Calculations on the model's 4 O atoms bonded to three Al and one Ga in the amorphous Al2O3 in a stack of non-crystalline Al2O3 on the (-201) plane of beta-phase Ga2O3 with PBEsol on HSE06 geometries (remark: atoms' shifts narrowly missed their lab check; one small model of the interface; the glass has partly ordered; includes this model's interface dipole) yield a mean initial-state O 1s binding-energy shift (relative to the mean line inside the β-Ga2O3) of -0.22 eV, a lowest initial-state O 1s binding-energy shift (relative to the mean line inside the β-Ga2O3) of -0.48 eV and a highest initial-state O 1s binding-energy shift (relative to the mean line inside the β-Ga2O3) of -0.05 eV.

Calculations on the 13 non-hydroxyl O atoms (those within 4 Å of the defect) at interstitial H (charge +1; as a hydroxyl; nearest metals Ga at 2.4 Å, Ga at 2.4 Å, Ga at 2.7 Å, Ga at 2.7 Å and Ga at 2.7 Å) in amorphous Ga2O3 with r²SCAN (remark: not checked against measurements; a learned potential made the glass; without the cell's charged background, about 0.2 eV higher per unit of positive charge) yield a mean initial-state O 1s binding-energy shift (relative to the same atoms without the defect) of 0.19 eV.

With PBEsol on r²SCAN geometries, we obtain for the model's 3 O atoms bonded to two Hf and two W in the orthorhombic Hf0.5Zr0.5O2 in a stack of orthorhombic Hf0.5Zr0.5O2 capacitor with W(001) electrodes (remark: atoms' shifts narrowly missed their lab check; one small model of the interface; the shift's zero is unsure by a few tenths of an eV) a mean initial-state O 1s binding-energy shift (relative to the mean line 3 to 5.5 Å from the metal in the orthorhombic Hf0.5Zr0.5O2) of 0.74 eV, a lowest initial-state O 1s binding-energy shift (relative to the mean line 3 to 5.5 Å from the metal in the orthorhombic Hf0.5Zr0.5O2) of 0.70 eV and a highest initial-state O 1s binding-energy shift (relative to the mean line 3 to 5.5 Å from the metal in the orthorhombic Hf0.5Zr0.5O2) of 0.83 eV.

With r²SCAN, we obtain for the 14 O atoms (those within 4 Å of the defect) at an O vacancy (charge +2; the missing O was bonded to 3 In and 1 Zn; nearest metals Zn at 2.5 Å, In at 2.6 Å, In at 2.7 Å, In at 2.7 Å and In at 3.0 Å) in amorphous In-Zn-O with In:Zn = 5:1 (remark: not checked against measurements; a learned potential made the glass; without the cell's charged background, about 0.2 eV higher per unit of positive charge) a mean initial-state O 1s binding-energy shift (relative to the same atoms without the defect) of 0.34 eV.

Calculations on the 13 O atoms (those within 4 Å of the defect) at an O vacancy (charge 0; the missing O was bonded to 2 In and 2 Zn; nearest metals In at 1.7 Å, Zn at 2.1 Å, In at 2.2 Å, Zn at 2.6 Å and Ga at 3.2 Å) in amorphous In-Ga-Zn-O (In:Ga:Zn = 3:1:1) with r²SCAN (remark: not checked against measurements; a learned potential made the glass) yield a mean initial-state O 1s binding-energy shift (relative to the same atoms without the defect) of 0.12 eV.

Calculations on the 14 O atoms (those within 4 Å of the defect) at an O vacancy (charge +2; the missing O was bonded to 1 In and 2 Ga; nearest metals Ga at 2.2 Å, In at 2.6 Å, Ga at 3.0 Å, Zn at 3.4 Å and In at 3.5 Å) in amorphous In-Ga-Zn-O (In:Ga:Zn = 1:3:2) with r²SCAN (remark: not checked against measurements; a learned potential made the glass; includes a lasting rearrangement of the glass; without the cell's charged background, about 0.2 eV higher per unit of positive charge) yield a mean initial-state O 1s binding-energy shift (relative to the same atoms without the defect) of 0.05 eV.

With r²SCAN, we obtain for the 11 O atoms (those within 4 Å of the defect) at interstitial H (charge -1; as H on metal; nearest metals Zn at 1.7 Å, Zn at 1.8 Å, Zn at 2.4 Å, Zn at 2.6 Å and Zn at 2.6 Å) in amorphous In-Ga-Zn-O (In:Ga:Zn = 1:1:4) (remark: not checked against measurements; a learned potential made the glass; usually not the lowest form at this charge; without the cell's charged background, about 0.2 eV higher per unit of positive charge) a mean initial-state O 1s binding-energy shift (relative to the same atoms without the defect) of -0.14 eV.

With r²SCAN, we obtain for the 14 O atoms (those within 4 Å of the defect) at an O vacancy holding one H (charge +1; as H on metal; the missing O was bonded to 3 Ga; nearest metals Ga at 1.8 Å, Ga at 2.0 Å, Ga at 2.1 Å, Ga at 2.8 Å and Ga at 3.4 Å) in amorphous In-Ga-Zn-O (In:Ga:Zn = 1:4:1) (remark: not checked against measurements; a learned potential made the glass; without the cell's charged background, about 0.2 eV higher per unit of positive charge) a mean initial-state O 1s binding-energy shift (relative to the same atoms without the defect) of 0.18 eV.

With r²SCAN, we obtain for the 12 O atoms (those within 4 Å of the defect) at an O vacancy (charge +2; the missing O was bonded to 3 In and 1 Zn; nearest metals Zn at 2.1 Å, In at 2.5 Å, In at 2.8 Å, In at 2.9 Å and Zn at 3.2 Å) in amorphous In-Ga-Zn oxide (In:Ga:Zn = 5:1:3) (remark: not checked against measurements; a learned potential made the glass; includes a lasting rearrangement of the glass; without the cell's charged background, about 0.2 eV higher per unit of positive charge) a mean initial-state O 1s binding-energy shift (relative to the same atoms without the defect) of -0.09 eV.

With r²SCAN, we obtain for the 12 O atoms (those within 4 Å of the defect) at an O vacancy (charge 0; the missing O was bonded to 3 In and 1 Zn; nearest metals In at 1.5 Å, In at 2.0 Å, Zn at 2.8 Å, In at 2.8 Å and In at 3.3 Å) in amorphous InGaZnO4 with a low mass density of 5.24 g cm⁻³ (remark: not checked against measurements; a learned potential made the glass) a mean initial-state O 1s binding-energy shift (relative to the same atoms without the defect) of -0.06 eV.

Calculations on the 14 O atoms (those within 4 Å of the defect) at an O vacancy holding one H (charge +1; as H on metal; the missing O was bonded to 2 In and 2 Ga; nearest metals Ga at 1.8 Å, Ga at 2.1 Å, In at 2.5 Å, In at 2.5 Å and Zn at 3.2 Å) in amorphous In-Ga-Zn oxide (In:Ga:Zn = 4:2:3) with r²SCAN (remark: not checked against measurements; a learned potential made the glass; without the cell's charged background, about 0.2 eV higher per unit of positive charge) yield a mean initial-state O 1s binding-energy shift (relative to the same atoms without the defect) of 0.18 eV.

With PBEsol on HSE06 geometries, we obtain for the model's 2 O atoms bonded to four Al in the amorphous Al2O3 in a stack of all-amorphous Al2O3-on-SiO2 stack (remark: atoms' shifts narrowly missed their lab check; one small model of the interface) a mean initial-state O 1s binding-energy shift (relative to the mean line inside the amorphous Al2O3) of 0.31 eV, a lowest initial-state O 1s binding-energy shift (relative to the mean line inside the amorphous Al2O3) of 0.28 eV and a highest initial-state O 1s binding-energy shift (relative to the mean line inside the amorphous Al2O3) of 0.33 eV.

Calculations on the model's 48 O atoms bonded to three Al in the amorphous Al2O3 in a stack of all-amorphous Al2O3-on-In3GaZn2O8 stack with PBEsol on HSE06 geometries (remark: atoms' shifts narrowly missed their lab check; one small model of the interface; includes this model's interface dipole) yield a mean initial-state O 1s binding-energy shift (relative to the mean line inside the amorphous In3GaZn2O8) of -0.47 eV, a lowest initial-state O 1s binding-energy shift (relative to the mean line inside the amorphous In3GaZn2O8) of -1.57 eV and a highest initial-state O 1s binding-energy shift (relative to the mean line inside the amorphous In3GaZn2O8) of 0.27 eV.

With r²SCAN, we obtain for the 19 O atoms (those within 4 Å of the defect) at an O vacancy holding two H (charge 0; as two H on metals; the missing O was bonded to 4 In; nearest metals In at 1.9 Å, In at 2.4 Å, In at 2.6 Å, In at 3.5 Å and In at 3.6 Å) in amorphous In-Ga-Zn-O (In:Ga:Zn = 2:1:1) (remark: not checked against measurements; a learned potential made the glass; includes a lasting rearrangement of the glass) a mean initial-state O 1s binding-energy shift (relative to the same atoms without the defect) of 0.16 eV.

With r²SCAN, we obtain for the 96 O atoms in amorphous In-Ga-Zn-O (In:Ga:Zn = 3:1:2) (defect-free, quenched sample 4) (remark: not checked against measurements; a learned potential made the glass) a mean initial-state O 1s binding-energy shift (of the 4 bonded to 2 Ga and 1 Zn, relative to the mean of all) of -0.10 eV, a mean initial-state O 1s binding-energy shift (of the 3 bonded to 1 Ga and 3 Zn, relative to the mean of all) of 0.35 eV, a mean initial-state O 1s binding-energy shift (of the 9 bonded to 2 In and 1 Ga, relative to the mean of all) of -0.13 eV, a mean initial-state O 1s binding-energy shift (of the 6 bonded to 2 In, 1 Ga and 1 Zn, relative to the mean of all) of 0.23 eV, a mean initial-state O 1s binding-energy shift (of the 5 bonded to 2 In and 1 Zn, relative to the mean of all) of -0.55 eV and a mean initial-state O 1s binding-energy shift (of the 12 bonded to 2 In and 2 Zn, relative to the mean of all) of 0.03 eV.

With r²SCAN, we obtain for the 13 non-hydroxyl O atoms (those within 4 Å of the defect) at interstitial H (charge -1; as a hydroxyl; nearest metals Ga at 2.5 Å, In at 2.6 Å, Ga at 2.7 Å, Ga at 3.0 Å and Ga at 3.1 Å) in amorphous In-Ga-O with In:Ga = 1:5 (remark: not checked against measurements; a learned potential made the glass; metals trap two of the electrons, and in HSE06 such forms are almost never as stable as charge +1; without the cell's charged background, about 0.2 eV higher per unit of positive charge) a mean initial-state O 1s binding-energy shift (relative to the same atoms without the defect) of -0.12 eV.